{"formula": "clean W(110)", "case": "surface W atom (bonded to H and 10 W; level with the adsorbate-free surface's top heavy atom; one of 6 alike) beside reacted GeH4 (split into GeH (on W) and 3 × H (on W)), surface coverage 0.88 nm⁻²", "xc": "r2SCAN on r2SCAN+rVV10 geometries", "remark": "other products may be lower", "net Bader charge of the tungsten atom in the ground state [e]": 0.07, "net Bader charge of the core-ionized tungsten atom, core-hole charge included [e]": -0.51, "range of initial-state W 4f7/2 core-level shifts among like atoms (max − min) [eV]": 0.09}